Formula; Case; Theory; Cu Bader charge (ground state) [e]; Bader charge on core-ionised Cu, counting the hole's positive charge [e]
bare Cu(100); "surface Cu atom (bonded to 8 Cu, and to Cl of the adsorbate; 0.1 Å above the adsorbate-free surface's top heavy atom; one of 4 alike) beside adsorbed atomic Cl, coverage 0.99 per nm²"; r2SCAN on r2SCAN+rVV10 geometries; 0.13; 0.60